Simulation summary

r²SCAN molecular dynamics run on hydroxylated monoclinic HfO2(-111) (2.3 terminal and 2.3 bridging OH per nm²) with 0.8 HCl per nm² added, recoil ejection of Cl from the surface, outermost Cl coordinated to 1 Hf of the surface, one run after a 6.114 eV kick straight out along the normal, lateral cell area 1.31 nm², 0 K finished: strongest attractive force pulling the chlorine atom back towards the surface = 1.70 eV/Å, upward shift of the chlorine atom where the force is largest = 0.58 Å, ejection angle from the surface normal as the Cl clears the surface = 3 degrees, parallel kinetic energy E_∥ of Cl on clearing the surface = 0.01 eV, kinetic energy E_k of the slab as the chlorine atom comes free of the surface = 0.12 eV, maximum substrate atom displacement at the moment of Cl escape = 0.29 Å
DD-PBE0 on r²SCAN geometries run on interstitial La atom in Si-rich hydrogenated amorphous silicon nitride (a-SiN:H) containing 13 at.% H, charge q = +2, E_F − E_VBM = E_g/2, mean of the per-cell minimum-energy sites (remark: not checked against measurements; the glass is a bond-switching model; charge or spin leaves the guest in some cells) finished: solution energy relative to a free La atom = -3.84 eV